First-principles data

Formula & System & Method & Remark & Result \\
\hline
amorphous HfO$_{2}$ at zero adsorbate coverage & etch step *Hf + *OH + HF(g) → *Hf-F + H2O(g) (HF turning OH into H2O; once the site has reacted with 1 HF), 1.19 nm² surface cell & HSE06-D3(BJ)//r2SCAN+rVV10 & not checked against measurements; one patch of a glass that a learned potential made & E$_{a}$ from the adsorbed state 0.18 eV; saddle-point energy relative to the separated reactants -0.29 eV; reverse activation barrier relative to the adsorbed products 0.25 eV; overall barrier including desorption (largest rise from any state to a later one) 0.51 eV \\
Si(100)-(2×1):H with one H on each dimer atom & etch step (*O)2(*SiH)SiF + HF(g) + H2O(g) → (*O)2SiF2 + *SiH2 + H2O(g) (HF breaking the Si-Si dimer bond, with H2O as the proton's relay; O inserted in two of its back bonds), 1.18 nm² surface cell & r2SCAN+rVV10 & this method missed its lab check on barriers & E$_{a}$ from the adsorbed state 1.20 eV; saddle-point energy relative to the separated reactants 0.32 eV; reverse activation barrier relative to the adsorbed products 2.55 eV \\
α-cristobalite SiO2(101) with 4.9 single silanols per nm² & etch step (*O)3Si(OH) + HBr(g) → (*O)3SiBr + H2O(g) (HBr replacing OH), 1.63 nm² cell & RPBE//r2SCAN+rVV10 & r2SCAN+rVV10 missed its lab check on barriers & E$_{a}$ from the adsorbed state 1.16 eV; saddle-point energy relative to the separated reactants 1.08 eV; reverse activation barrier relative to the adsorbed products 1.11 eV \\
clean Si(001)-(2×1) apart from the reaction site & reaction H* + H* → H2(g) (recombinative desorption) at the two atoms of one dimer (Ge-H and Ge-H), 2.36 nm² surface cell & RPBE//r2SCAN+rVV10 & r2SCAN+rVV10 missed its lab check on barriers; a higher saddle may lie on the way; other bonds change too; the surface rearranged as it relaxed & barrier height 1.83 eV; E$_{a}$,rev (from adsorbed products) 0.99 eV \\
β-Si$_{3}$N$_{4}$(0001) with 6.0 OH/nm² and 6.0 NH/nm² & reaction O-H* + Hf(OiPr)4 → O-Hf(OiPr)3* + iPrOH (Hf(OiPr)4 = tetraisopropoxohafnium), 1.50 nm² supercell & ωB97M-V//r2SCAN+rVV10 & r2SCAN+rVV10 missed its lab check on barriers; the slab has a lower form & activation barrier relative to the adsorbed state 0.45 eV; ΔE‡ relative to the separated reactants -1.36 eV \\
H-terminated Ge(100)-(2×1) (one H per dimer atom) & etch step (*Ge)2(*GeH)GeH + HCl(g) → (*Ge)2GeHCl + *GeH2 (HCl breaking the Ge-Ge dimer bond), 1.28 nm² surface cell & HSE06-D3(BJ)//r2SCAN+rVV10 & r2SCAN+rVV10 missed its lab check on barriers; a lower path may exist & E$_{a}$ (from the adsorbed state) 1.49 eV; saddle-point energy relative to the separated-reactant asymptote 1.29 eV; back-reaction barrier 1.88 eV; overall energy barrier (largest rise from any state to a later one) 1.49 eV \\
clean (110) surface of GaP & reaction Be (adatom) + Ga (top layer) → Be (top layer) + Ga (adatom) (an adatom's exchange into the top layer), 1.25 nm² surface cell & RPBE//r2SCAN+rVV10 & not checked against measurements & E$_{a}$ from an intermediate 0.66 eV; E$_{a}$,rev (from an intermediate) 1.73 eV \\
otherwise clean GaN(10$\bar{1}$0) surface & reaction CH3* → CH2* + H* (decomposition of an adsorbed fragment; the group's H moves to a surface N atom that is three or more bonds from its site, and its C atom bonds to a surface Ga atom that is two bonds from its site) at two bonded surface atoms (Ga-CH3 and N-H), 1.32 nm² surface cell & RPBE//r2SCAN+rVV10 & r2SCAN+rVV10 missed its lab check on barriers & barrier height 2.35 eV; reverse barrier height E$_{b}$,rev 2.17 eV \\
bare NiSi(010), in the setting Pnma, whose b is the shortest axis & etch step HCl(g) → Cl (on 2 Ni) + H (on 1 Si) (HCl breaking its H-Cl bond), 1.13 nm² cell & RPBE//r2SCAN+rVV10 & not checked against measurements; the surface is metastable, as it has a lower form & E$_{a}$ from the adsorbed state 0.01 eV; saddle-point energy relative to the separated reactants 0.10 eV; transition-state energy relative to the final state, E$_{TS}$ − E$_{FS}$ 1.00 eV; overall barrier (largest rise from any state to a later one) 0.10 eV \\
bare ruthenium(0001) & reaction MoO2Cl2 → MoO2Cl2* (between the inhibitors) at a full inhibitor layer of butanethiol (bound by BuSH → C4H9S* + ½ H2; 5.7 per nm²), less one molecule per cell,, 1.57 nm² supercell & rev-vdW-DF2//r2SCAN+rVV10 & not checked against measurements; the adsorbed precursor is ionized, so this holds only at about one per cell; the top may be a constrained point on the way into the layer & activation barrier relative to the adsorbed state 0.48 eV \\
fluorine-passivated α-Al$_{2}$O$_{3}$(0001) with 15.3 fluorine atoms per nm² & ligand transfer F* + CCl4 → Cl* + CFCl3, which hands Cl to a top Al atom (originally bonded to 3 O and 3 F), 1.37 nm² surface cell & r2SCAN+rVV10 & this method missed its lab check on barriers; a lower path may exist; a surface atom is also pulled from its site & E$_{a}$ from the adsorbed state 2.79 eV; saddle-point energy relative to the separated reactants 2.49 eV \\
Si(001)-(2×1) with all other surface sites capped by H & reaction SiHCl3(g) → SiHCl2* + Cl* (dissociative adsorption; SiHCl2 goes to the Si atom and Cl to the Sb atom) at the two atoms of one dimer (bare Si and bare Sb), 2.36 nm² surface cell & HSE06-D3(BJ)//r2SCAN+rVV10 & r2SCAN+rVV10 missed its lab check on barriers; a lower path may exist; other bonds change too; the surface rearranged as it relaxed & reaction barrier referenced to the starting point of the path 1.14 eV; ΔE$_{TS}$ with reactants at infinite separation as reference 0.57 eV; reverse barrier height E$_{b}$,rev 0.80 eV; overall energy barrier (largest rise from any state to a later one) 1.14 eV \\